Calculations on the band of the symmetric C-H stretch of CH3 bonded to Si (3 modes per cell) at the reacting site after the step O-H* + SiMe3(NMe2) → O-SiMe3* + HNMe2 on hydroxylated (101) face of α-cristobalite SiO$_{2}$ with 4.9 OH nm⁻² present as single silanols (1.6 nm² cell) with PBEsol (remark: not checked against measurements; the product may have lower forms) yield an infrared intensity per cell for polarization perpendicular to the surface of 1.1 km/mol.